DFT results

At the TASK level, N replacing O, plus added H, near the interface of an amorphous HfO2 layer on amorphous In2O3 (2.3 Å into the amorphous In2O3 from interface 1) (remark: one site in one model; a metastable level in HSE06; the glass itself may hold the carrier; the passivant doesn't stay bonded at the defect; includes a wider rearrangement of the stack; its depth differs with its charge; the same calculation in HSE06 missed its lab check) shows a transition level above valence band of amorphous In2O3 (+6/+5) of 1.51 eV, a transition level above valence band of amorphous In2O3 (+5/+4) of 1.30 eV and a transition level above valence band of amorphous In2O3 (+2/+1) of 1.09 eV.